Ta₂N [P3̄1m], Sb atom occupying a N lattice site (SbN), the lowest of the inequivalent sites by r2SCAN meta-GGA -> Bader charge of Sb -1.14 e, magnetic moment of Sb 0 μB, relaxation volume 26.1 Å³, shortest Sb-Ta distance 2.53 Å, shortest Sb-N distance 3.15 Å
CoSi₂ [Fm3̄m], Sbᵢ diffusion by r2SCAN meta-GGA -> Bader charge of Sb (in the lowest state) -0.47 e, magnetic moment of Sb (in the lowest state) 0 μB, relaxation volume (in the lowest state) 24.2 Å³, shortest Sb-Co distance (in the lowest state) 2.50 Å, shortest Sb-Si distance (in the lowest state) 2.59 Å
ZrSi₂ [Cmcm], Sb atom occupying a Si lattice site (SbSi), the lowest of the inequivalent sites by r2SCAN meta-GGA -> Bader charge of Sb -0.55 e, magnetic moment of Sb 0 μB, relaxation volume 10.0 Å³, shortest Sb-Si distance 2.74 Å, shortest Sb-Zr distance 2.88 Å
MoSi2 [I4/mmm], Sb migration by the vacancy mechanism, on Si's site, paired with a vacancy of Si by r2SCAN meta-GGA -> Bader charge of Sb (at the transition state) -0.07 e, magnetic moment of Sb (at the transition state) 0 μB, relaxation volume (at the transition state) 8.5 Å³, shortest Sb-Mo distance (at the transition state) 2.65 Å, shortest Sb-Si distance (at the transition state) 2.68 Å
IrAl [Pm3̄m], vacancy-mediated migration of Sb, on Al's site, paired with a vacancy of Al by r2SCAN meta-GGA -> Bader charge of Sb (in the lowest state) 0.93 e, magnetic moment of Sb (in the lowest state) 0 μB, relaxation volume (in the lowest state) 2.0 Å³, shortest Sb-Ir distance (in the lowest state) 2.60 Å, shortest Sb-Al distance (in the lowest state) 3.05 Å
PtAl₂ [Fm3̄m], vacancy-mediated migration of Sb, on Al's site, paired with a vacancy of Al by r2SCAN meta-GGA -> Bader charge of Sb (at the transition state) 0.32 e, magnetic moment of Sb (at the transition state) 0 μB, relaxation volume (at the transition state) 3.7 Å³, shortest Sb-Pt distance (at the transition state) 2.55 Å, shortest Sb-Al distance (at the transition state) 3.02 Å